Calculated properties

rev-vdW-DF2 gives NH2NH/Ru(10-11) a net adsorbate charge (Bader partitioning of the electron density) of -0.26 e, a ΔΦ upon adsorption (1 adsorbate per 0.93 nm²) of -1.12 eV and a largest harmonic frequency of the adsorbed species of 3375 cm⁻¹.
rev-vdW-DF2 predicts that NCCN/Mo(110) has a net adsorbate charge (Bader partitioning of the electron density) of -2.30 e, a ΔΦ upon adsorption (1 adsorbate per 1.12 nm²) of 0.06 eV and a largest harmonic frequency of the adsorbed species of 1233 cm⁻¹.